{"compound": "hexagonal La2O3", "space_group": "P-3m1", "system": "vacancy of O next to a vacancy of O, charge -3, spin 3/2, on the O site with 4 La at a mean 2.39 Å and the O site with 4 La at a mean 2.39 Å, about C2h symmetry, nucleus: O with 6 La at 2.66 to 2.77 Å, 2.77 Å from the atom with the most spin, mean of 2 alike", "method": "r²SCAN on HSE06 geometries", "remark": "the ground state is unsure; in a test radical the isotropic part was over 25% off the all-electron value", "¹⁷O A_iso [MHz]": -2.27, "anisotropic ¹⁷O hyperfine coupling constant b (A∥ = a + 2b) [MHz]": -0.43}
{"compound": "gaseous Er(C11H20NO2)3 (C11H20NO2 has SMILES COCCN=C(C)C=C([O-])C(C)(C)C)", "system": "from the crystal with space group P-1, 2 formula units per primitive cell", "method": "rev-vdW-DF2", "net dipole moment [D]": 2.90, "mean r(Er–O) [Å]": 2.274, "mean r(Er–N) [Å]": 2.454}
{"compound": "unmodified ruthenium (0001)", "system": "ordered monolayer of the alcohol C12H26O (R-OH → RO* + ½ H2, R = dodecyl), packing density 3.97 molecules/nm², 1 per supercell", "method": "optB88-vdW on rev-vdW-DF2 geometries", "remark": "not checked against measurements; noisy by about 0.05 eV", "work function Φ of the uncoated substrate [eV]": 5.32}
{"compound": "hydrogenated a-SiCN containing 39 atom % H (Si36N22C28H54 supercell)", "system": "reaction Si-C + NH3 → Si-NH2 + H-C of one molecule with one Si-C bond, for cleavage of one typical 1.85 Å bond between the Si under attack (bound to 1 H, 1 N, 2 C) and the departing C (bound to 1 H, 3 Si, at 106°, 110° and 116° to that bond)", "method": "r²SCAN+rVV10", "remark": "this method missed its lab check on reaction energies; the glass is a bond-switching model", "overall reaction energy from the free gas molecule and guest-free glass to the product (negative if downhill) [eV]": 1.09}
{"compound": "splitting of surface-bound MoO(NH)Cl2 into surface-bound MoONCl2 and one hydrogen adatom on the (001) face of beta-Mo2N terminated by molybdenum and nitrogen", "method": "r²SCAN+rVV10//rev-vdW-DF2", "remark": "the same calculation in rev-vdW-DF2 missed its lab check", "ETS − EIS, with the adsorbed reactant as initial state [eV]": 1.22}
{"compound": "amorphous InGaZnO4 of low density (5.53 g/cm³)", "system": "H atom (of a hydroxyl; nearest O at 0.989 and 1.68 Å; its O has Ga at 1.91 Å (which has 4 O), In at 2.08 Å (5 O)) at interstitial H (charge +1; as a hydroxyl; nearest metals Ga at 2.4 Å, Ga at 2.5 Å, In at 2.7 Å, Ga at 2.8 Å and In at 3.5 Å)", "method": "LAK on r²SCAN geometries", "remark": "such values missed their lab check, which had only other elements; a learned potential made the glass", "nuclear quadrupole coupling constant C_Q of ²H [MHz]": 0.214, "asymmetry parameter of the nuclear quadrupole interaction": 0.12}
{"compound": "gaseous AlI2", "system": "name: aluminium diiodide", "method": "ωB97M-V//ωB97X-D3(BJ)", "remark": "not checked against measurements", "vertical ionisation energy (VIE) [eV]": 7.93, "vertical electron affinity [eV]": 2.06, "electron affinity (adiabatic) [eV]": 2.76, "vertical detachment energy (VDE) of the anion [eV]": 3.11}
{"compound": "the gas-phase oxidative addition Ru(CO)4 + CH3OH → RuH(CH3O)(CO)4", "method": "transition-state theory with Eckart tunneling on ωB97M-V//ωB97X-D3(BJ)", "remark": "this method missed its lab check on rates; may be far slower at low pressure", "decadic logarithm of the fraction of reactive collisions in the infinite-pressure limit at 100 °C": -13.7, "decadic logarithm of the fraction of reactive collisions in the infinite-pressure limit at 200 °C": -12.1, "decadic logarithm of the fraction of reactive collisions in the infinite-pressure limit at 300 °C": -10.9, "decadic logarithm of the fraction of reactive collisions in the infinite-pressure limit at 400 °C": -10.0}
{"compound": "C", "space_group": "Fd-3m", "system": "interstitial Fe, neutral, 2 unpaired electrons", "method": "r²SCAN + T-matrix", "remark": "not checked against measurements; leaves out scattering by the defect's spin or reorientation", "phonon-scattering resonance frequency f_res [THz]": 7.3}
{"compound": "gas-phase dissociative electron attachment e⁻ + BH(OtBu) → B(OtBu) + H⁻", "method": "r²SCAN-D4//ωB97X-D3(BJ)", "remark": "not checked against measurements", "thermochemical threshold at 0 K [eV]": 1.90}
{"compound": "CH3NHCH2/CoAl(110) with mixed Al/Co termination", "method": "RPBE//rev-vdW-DF2", "remark": "the same calculation in rev-vdW-DF2 missed its lab check", "E_form (ref. CH4(g), NH3(g), H2(g)) [eV]": 2.38}
{"compound": "gaseous MoCpCl2⁻", "system": "triplet, anion of: dichloro(cyclopentadienyl)molybdenum", "method": "ωB97X-D3(BJ)", "center-to-ligand d_min(Mo–C) [Å]": 2.206, "longest center-to-ligand Mo–C distance [Å]": 2.303, "center-to-ligand d_min(Mo–Cl) [Å]": 2.392, "longest center-to-ligand Mo–Cl distance [Å]": 2.415, "angle between two Mo–Cl bonds [°]": 97, "minimum Cl–Mo–Cp angle [°]": 130}
{"compound": "MoCp(CO)2(NO) adsorbed on Mo(110) precovered with 4.6 H per nm²", "system": "simulation cell of 1.75 nm² in the surface plane", "method": "rev-vdW-DF2", "Bader net charge Q_ads [e]": -2.82, "adsorption-induced work function shift Δφ [eV]": -0.54, "harmonic ν_max of the adsorbate [cm-1]": 3159}
{"compound": "α-cristobalite SiO2(101) with 4.9 single silanols per nm²", "system": "reaction O-H* + SiMe3(NMe2) → O-SiMe3* + HNMe2 (SiMe3(NMe2) = (dimethylamino)trimethylsilane), 1.63 nm² cell", "method": "rev-vdW-DF2//r²SCAN+rVV10", "remark": "r2SCAN+rVV10 missed its lab check on barriers", "activation energy from the adsorbed state [eV]": 0.61, "ETS relative to the separated reactants [eV]": -0.36}
{"compound": "polar Pca2₁ ZrO2 with cation-site fractions of 3.12% Ba and 6.25% Ta", "system": "zero stress, single Zr29Ta2BaO64 SQS, single domain, axis 1 ∥ long axis, axis 3 ∥ P (fluorite reference)", "method": "GGA-PBEsol", "remark": "not checked against measurements", "piezoelectric strain coefficient d33 [pm/V]": -2.8, "piezoelectric strain coefficient d31 [pm/V]": -3.6, "piezoelectric strain coefficient d32 [pm/V]": -2.8, "piezoelectric strain coefficient d15 [pm/V]": -2.9, "piezoelectric strain coefficient d24 [pm/V]": 11.1, "effective d33,f of a film clamped by its substrate, along c [pm/V]": -4.92}
{"compound": "tetragonal (P42/nmc) ZrO2 with Ce on 6.25% of the cation sites", "system": "clamped to the polar phase's (001) plane at -2% biaxial strain, in its own lowest orientation, one quasi-random Zr30Ce2O64 cell", "method": "GGA-PBEsol", "remark": "not checked against measurements", "smallest pseudocubic lattice constant [Å]": 4.976, "second-longest pseudocubic lattice parameter [Å]": 5.129, "length of the longest pseudocubic cell edge [Å]": 5.168}